Computed values

We ran DFT (PBEsol) on randomly distributed Si vacancies in cubic CoSi [P2₁3] (12% of Si sites or 6.2 defects per 100 total sites, initial magnetic moments parallel) (remark: not fully relaxed) and found that its typical spacing from one silicon atom to the closest other silicon atom is 2.66 Å, its typical separation of Si from its nearest Co neighbour is 2.25 Å and its typical spacing from one cobalt atom to the closest other cobalt atom is 2.64 Å.